Calculated properties

La2MnVO6 (lanthanum manganese vanadium oxide) (space group R-3) by PET-OMat-S (machine-learned potential) -> K_0 140 GPa
PbZnPSb (space group Pmm2) by PET-OMat-S (machine-learned potential) -> K_0 45 GPa
Ti4CN3 (space group Pm-3m) by GFN1-xTB (tight binding) -> K_0 246 GPa
PbGeSi2O8 (space group C2/m) by SevenNet-0 (machine-learned potential) -> K_0 228 GPa
Lu2RuFeSi2 (lutetium ruthenium iron silicide) (space group P-4m2) by PET-OMat-S (machine-learned potential) -> K_0 104 GPa
AuNiB (gold nickel boride) (space group Pmn2_1) by SevenNet-l3i5 (machine-learned potential) (remark: doubtful: it relaxed to a cell whose proportions differ from the given one's by over 8%) -> K_0 179 GPa
TiYTa2O8 (titanium yttrium tantalum oxide) (space group C2) by DFT (PBEsol) -> K_0 175 GPa
SnSi2Ge3 (space group I-4m2) by r2SCAN meta-GGA -> K_0 73 GPa
wurtzite BeS by SevenNet-0 (machine-learned potential) -> K_0 96 GPa; vs experiment: BeS (F-43m): bulk modulus 105 GPa
Ga4AlP5 (gallium aluminum phosphide) (space group I-4) by MACE-MPA-0 (machine-learned potential) -> K_0 83 GPa
Mg4Se3S5 (space group P1) by MACE-MPA-0 (machine-learned potential) -> K_0 46 GPa
zinc-blende SnGe by DFT-LDA -> K_0 56 GPa